Calculated properties

BH$_3$* → BH$_2$* + H*, Ru(0001), 3.1 Me-amd nm⁻² precoverage, 1.59 nm² cell, Me-amd: N,N'-dimethylacetamidinate | r2SCAN+rVV10//rev-vdW-DF2 (remark: the same calculation in rev-vdW-DF2 missed its lab check on clean surfaces' barriers; the clean surface's cell may differ in width) | difference in gas-referenced transition-state energy between the covered and clean surfaces (covered − clean): 0.34 eV
wurtzite aluminium nitride [P6$_3$mc], sulfur-zirconium pair (SN–ZrAl), charge +1, spin 1/2, about Cs symmetry, nucleus: Zr with 4 N at 2.04 to 2.42 Å and 1 S at 2.44 Å, part of the defect and with the most spin | PBEsol on HSE06 geometries (remark: hardly checked against measurements for such a metal; the orbital term is left out, and may be large; the isotropic part lacks core polarization) | ⁹¹Zr anisotropic hyperfine coupling constant b (A∥ = a + 2b): 16.4 MHz
initially bare Cu(111), then modified (added I: 6.1 per nm²), recoil ejection of CuI from the surface, kick along the outward normal to the group CuI as a whole with ligands that it shared with its neighbours, which has 9 Cu-Cu and 2 I-Cu bonds to the surface and whose Cu lies 2.22 Å below the highest atom, 0.66 nm² cell at 0 K | r2SCAN+rVV10 on r2SCAN geometries (remark: the same calculation in r2SCAN missed its lab check on differences between elements' cohesive energies) | single-point removal energy of neutral CuI with no geometry optimization: 5.23 eV
single Ir impurity atom in glassy SiO$_2$ with 1 OH group to 6 Si, defect charge +2, energetically preferred site of each cell, arithmetic mean over cells | DFT (r2SCAN) (remark: this method missed its lab check; the glass is a bond-switching model) | d$_{min}$(Ir–X), X = any neighbouring atom: 2.07 angstrom
a bilayer of ZrSSe (Se-Zr-S from the bottom) on ZrS2 in AbC BaC stacking, sites lettered from the bottom, anions in capitals, strained to a common lattice | rev-vdW-DF2 (remark: not checked against measurements) | theoretical energy gap: 0.44 eV
beta-trisilicon tetranitride, boron-carbon pair (BSi–CSi), spin magnetic moments of 1 and 0 μB in charge states 0 and -1, respectively, metastable in charge state 0 | HISS (remark: the pair isn't bound at some charges; such values missed their lab check) | structural relaxation energy of the q = 0 state from the atomic positions of the q = -1 state: 0.91 eV | Huang–Rhys factor S for relaxation in charge state 0 from the geometry of charge state -1: 12 | accepting-mode phonon energy ħΩ for charge state 0, along the 0/-1 configuration coordinate: 66 meV | structural relaxation energy of the q = -1 state from the atomic positions of the q = 0 state: 1.08 eV | Huang–Rhys factor S for relaxation in charge state -1 from the geometry of charge state 0: 13 | accepting-mode phonon energy ħΩ for charge state -1, along the 0/-1 configuration coordinate: 77 meV
α-cristobalite SiO2(101) with 4.9 single silanols per nm², etch step (*O)2GeF2 + HF(g) + H2O(g) → (*O)GeF3 + *OH + H2O(g) (HF breaking the Ge-O back bond, with H2O as the proton's relay; once the site has reacted with 1 HF; Ge in place of the reacting Si atom), 1.63 nm² cell | HSE06-D3(BJ)//r2SCAN+rVV10 with a ωB97M-V cluster correction (remark: not checked against measurements) | combined adsorption energy E$_{ads}$ of both molecules in the pre-reaction complex (negative if favourable): -1.36 eV | energy of the separated products relative to the separated reactants: -0.20 eV | ΔE (separated reactants → adsorbed products): -0.79 eV | energy required to desorb the volatile reaction product: 0.58 eV
c-boron nitride, silicon-vacancy pair (SiB–VN), charge +1, spin 1/2, about Cs symmetry, nucleus: N with 4 B at 1.55 to 1.57 Å, 1.55 Å from the atom with the most spin, mean of 2 alike | r2SCAN on HSE06 geometries (remark: in a test radical the isotropic part was over 25% off the all-electron value) | ¹⁴N isotropic hyperfine coupling constant: 8.39 MHz | ¹⁴N dipolar HFCC A$_{dip}$ (A∥ = A$_{iso}$ + 2A_dip): 1.46 MHz
amorphous InZnO_x (In/Zn = 5/1), In atom (with a share of the trapped electrons; neighbours O at 2.04, 2.12 and 2.29 Å; nearest metal In at 3.03 Å; 1.57 Å from the defect) at an O vacancy (charge 0; the missing O was bonded to 3 In; nearest metals In at 1.6 Å, In at 1.9 Å, In at 2.1 Å, In at 3.6 Å and In at 3.6 Å) | LAK ΔSCF on r2SCAN geometries (remark: not checked against measurements; a learned potential made the glass) | In 3d binding energy relative to the average for indium in the defect-free film: 0.00 eV
gas-phase ion-pair formation e⁻ + Mo(NtBu)F → Mo(NtBu)⁺ + F⁻ + e⁻ | CCSD(T)//ωB97X-D3(BJ) (remark: not checked against measurements; some of this molecule's thresholds have a large triples correction) | thermochemical reaction threshold ΔE(0 K): 8.86 eV
monoclinic ZrO2 [P21/c], Ti on Zr's site next to a vacancy of O, charge 0, spin 1, on the O site with 3 Zr at a mean 2.09 Å, about C1 symmetry, nucleus: Zr with 6 O at 2.03 to 2.26 Å, 3.39 Å from the atom with the most spin | DD-PBE0 on HSE06 geometries (remark: hardly checked against measurements for such a metal; the isotropic part lacks core polarization) | ⁹¹Zr anisotropic hyperfine coupling constant b (A∥ = a + 2b): -4.88 MHz
amorphous oxide with a metal composition of In:Ga:Zn = 2:1:3, O atom (bonded to 2 In, 1 Ga and 2 Zn; 3.34 Å from the defect) at an O vacancy (charge +2; the missing O was bonded to 2 In and 1 Zn; nearest metals In at 2.3 Å, In at 2.5 Å, Zn at 2.8 Å, Ga at 2.9 Å and Ga at 3.0 Å) | DFT (r2SCAN) (remark: such values missed their lab check; a learned potential made the glass) | ¹⁷O QCC (C_Q): 3.48 MHz | quadrupole asymmetry parameter η: 0.79